| compound | symmetry | case | theory | result |
|---|---|---|---|---|
| K3NaLi2P18 | P1 | temperature: 300 | Boltzmann equation in r2SCAN | mean width of the phonons, as a share of their frequency, at 300 K by the Boltzmann equation in r2SCAN 8.46 % |
| CsPO3 | P-42_1c | temperature: 300 | Boltzmann equation in r2SCAN | mean width of the phonons, as a share of their frequency, at 300 K by the Boltzmann equation in r2SCAN 8.60 % |
| MgSn4Te5 | I4/m | temperature: 300 | Boltzmann equation in r2SCAN+rVV10 | mean width of the phonons, as a share of their frequency, at 300 K by the Boltzmann equation in r2SCAN 10.68 % |
| CeHfSbO6 | P-31c | temperature: 300 | Boltzmann equation in r2SCAN | mean width of the phonons, as a share of their frequency, at 300 K by the Boltzmann equation in r2SCAN 1.30 %; share of the lattice thermal conductivity that is tunnelling between modes at 300 K by the Boltzmann equation in r2SCAN 4.12 % |
| ScV(BO3)2 | R-3 | temperature: 300 | Boltzmann equation in r2SCAN | mean width of the phonons, as a share of their frequency, at 300 K by the Boltzmann equation in r2SCAN 0.85 %; share of the lattice thermal conductivity that is tunnelling between modes at 300 K by the Boltzmann equation in r2SCAN 1.84 % |
| GeIr2Te3 | P2_1 | temperature: 300 | Boltzmann equation in r2SCAN+rVV10 | mean width of the phonons, as a share of their frequency, at 300 K by the Boltzmann equation in r2SCAN 0.23 %; share of the lattice thermal conductivity that is tunnelling between modes at 300 K by the Boltzmann equation in r2SCAN 0.42 % |
| LiBe2AlGe4S8Cl8 | Cc | temperature: 300 | Boltzmann equation in r2SCAN | mean width of the phonons, as a share of their frequency, at 300 K by the Boltzmann equation in r2SCAN 2.40 %; share of the lattice thermal conductivity that is tunnelling between modes at 300 K by the Boltzmann equation in r2SCAN 28.00 % |
| Ge24Se5 | Imm2 | temperature: 300 | Boltzmann equation in r2SCAN | mean width of the phonons, as a share of their frequency, at 300 K by the Boltzmann equation in r2SCAN 1.05 %; share of the lattice thermal conductivity that is tunnelling between modes at 300 K by the Boltzmann equation in r2SCAN 4.57 % |
| CrWO4 | C2/m | temperature: 300 | Boltzmann equation in r2SCAN | mean width of the phonons, as a share of their frequency, at 300 K by the Boltzmann equation in r2SCAN 0.79 %; share of the lattice thermal conductivity that is tunnelling between modes at 300 K by the Boltzmann equation in r2SCAN 1.04 % |
| KNaMgBr2Cl2 | Pnma | temperature: 300 | Boltzmann equation in r2SCAN | mean width of the phonons, as a share of their frequency, at 300 K by the Boltzmann equation in r2SCAN 9.43 % |
| BaTeO3 | P4_1 | temperature: 300 | Boltzmann equation in r2SCAN | mean width of the phonons, as a share of their frequency, at 300 K by the Boltzmann equation in r2SCAN 21.93 % |
| Cs2WO2F4 | Cm | temperature: 300 | Boltzmann equation in r2SCAN | mean width of the phonons, as a share of their frequency, at 300 K by the Boltzmann equation in r2SCAN 9.20 % |